Simulation summary

compound & case & functional & remark & d(O–Si) [Å] & O–In(ads) bond length [Å] \\
\hline
α-cristobalite SiO$_{2}$ (101) with silanol number α$_{OH}$ = 4.9 nm⁻² (single silanols) & surface O atom (bonded to Si, and to In of the adsorbate; 0.3 Å below the adsorbate-free surface's top heavy atom) beside the adsorbed product of the step O-InMe2* + O3 → O-InMe(OOOMe)* (earlier: InMe3 binds at O-H and loses Me as CH4), coverage 0.61 per nm² & r2SCAN+rVV10 & the product may have lower forms & 1.58 & 2.02 \\